Simulation summary

α-cristobalite SiO2(101) with 4.9 single silanols per nm², band of the antisymmetric N-C stretch of CH3 bonded to N (mixed with the rock of CH3 bonded to N; the lower in wavenumber of 2 such; one mode per cell) at the reacting site after the step O-SiMe3* + ZrCp(NMe2)3 → O-Zr(C5H5)(NMe2)2* + SiMe3(NMe2) (earlier: SiMe3(NMe2) binds at O-H and loses NMe2 as HNMe2), 1.6 nm² cell by r²SCAN+rVV10 (remark: not checked against measurements; the product may have lower forms) -> infrared intensity (per cell, field normal to the surface) 4.7 km/mol
OH-terminated α-Al2O3(0001) with 15.3 bridging OH nm⁻², band of the skeletal bend at CH bonded to two C (mixed with the skeletal bend at C bonded to two C and Si; the 4th highest in wavenumber of 4 such; one mode per cell) at the reacting site after the step O-H* + SiPh(OMe)3 → O-SiPh(OMe)2* + MeOH, 1.4 nm² cell by r²SCAN+rVV10 (remark: not checked against measurements; the product may have lower forms) -> infrared intensity (per cell, field normal to the surface) 0.3 km/mol
pristine m-HfO2(-111) surface, band of the rock of CH3 bonded to N (the 2nd highest in wavenumber of 3 such; one mode per cell) at the reacting site after the step SiMe2(NMe2)2 → SiMe2(NMe2)* + NMe2*, 1.3 nm² cell by r²SCAN+rVV10 (remark: not checked against measurements; the product may have lower forms) -> infrared intensity (per cell, field normal to the surface) 0.7 km/mol
amorphous InGaZnO4 surface carrying 6.9 × 10¹⁴ OH/cm², band of the Ga-O stretch of O bonded to Ga and Si (one mode per cell) at the reacting site after the step O-SiH2(NEt2)* + H2O → O-SiH2(OH)* + HNEt2 (earlier: SiH2(NEt2)2 binds at O-H and loses NEt2 as HNEt2), 1.2 nm² cell by r²SCAN+rVV10 (remark: not checked against measurements; one small patch, and a learned potential made the glass; the product may have lower forms) -> infrared intensity (per cell, field normal to the surface) 5.3 km/mol